Calculated properties

At the GGA-PBEsol level, the (11-20) surface of 6R-CaSi2 in R-3m (7.7 Å film) shows an electronic DOS in a window of about ±0.2 eV centered on the Fermi energy of 0.308 states/eV per atom.